Calculated properties

Calculations on Li2PbS3 (space group Imm2) with RS-DDH yield a computed direct gap Eg,dir of 2.087 eV.